Formula & Space group & Case & Theory & Remark & Integrated p spin density inside the atomic PAW sphere [electrons] \\
\hline
monoclinic HfO2 & No. 14 & S_O-Sc_Hf associate, charge 0, spin 1/2, on the O site with 3 Hf at a mean 2.08 Å, about C1 symmetry, nucleus: O with 2 Hf at 2.04 to 2.07 Å and 1 Sc at 2.25 Å, 2.35 Å from the atom with the most spin & hybrid DFT (HSE06) & this charge is never the stable one & 0.240 \\
HfZrO4 & No. 7 & La_Hf-La_Zr associate, polar orthorhombic phase, Hf and Zr in alternate (001) planes, charge -1, spin 1/2, about C1 symmetry, nucleus: O with 2 Hf at 2.14 to 2.21 Å, 1 O at 2.26 Å and 1 Zr at 2.26 Å, with the most spin & hybrid DFT (HSE06) & this charge is never the stable one; the defect's images may have set the spin's place & 0.469 \\
wurtzite GaN & P63mc & In on Ga's site next to Zn on Ga's site, charge 0, spin 1/2, about Cs symmetry, nucleus: N with 2 Ga at 1.91 Å, 1 Zn at 1.98 Å and 1 In at 2.12 Å, 3.16 Å from the atom with the most spin & hybrid DFT (HSE06) & - & 0.107 \\
theta-Al2O3 & - & Mg_Al-N_O associate, charge +1, spin 1/2, on the O site with 3 Al at a mean 1.83 Å and the Al site with 6 O at a mean 1.93 Å, about C1 symmetry, nucleus: O with 3 Al at 1.76 to 1.88 Å, 2.56 Å from the atom with the most spin & hybrid DFT (HSE06) & - & 0.021 \\
monoclinic ZrO2 & No. 14 & Ge_Zr-v_O associate, charge +1, spin 1/2, on the O site with 3 Zr at a mean 2.09 Å, about C1 symmetry, nucleus: O with 3 Zr at 2.04 to 2.21 Å, 2.81 Å from the atom with the most spin & hybrid DFT (HSE06) & this charge is never the stable one & 0.039 \\